First-principles data

1. wurtzite beryllium monoxide (space group #186), Ti–vacancy pair moving on the Be sublattice, path: the lowest for long-range travel within one plane, charge 0: r²SCAN (remark: a rival form or path lies close; not checked against measurements) migration barrier at a hydrostatic volume change of -1.5% 2.464 eV, migration barrier at a hydrostatic volume change of +1.5% 2.302 eV, migration barrier at -2% biaxial strain in the (001) plane 2.867 eV, migration barrier at +2% biaxial strain in the (001) plane 1.959 eV, migration barrier at -1% strain under uniaxial stress along [100] in the most favourable orientation 2.481 eV, migration barrier at +1% strain under uniaxial stress along [100] in the most favourable orientation 2.274 eV
2. body-centered cubic wolfram, Nb–vacancy pair moving on the W sublattice, path: the lowest for long-range travel: GGA-PBEsol (remark: this method missed its lab check) migration barrier at a hydrostatic volume change of -1.5% 1.719 eV, migration barrier at a hydrostatic volume change of +1.5% 1.681 eV, migration barrier at -2% biaxial strain in the (110) plane in the most favourable orientation 1.605 eV, migration barrier at +2% biaxial strain in the (110) plane in the most favourable orientation 1.577 eV, migration barrier at -1% strain under uniaxial stress along [100] in the most favourable orientation 1.696 eV, migration barrier at +1% strain under uniaxial stress along [100] in the most favourable orientation 1.687 eV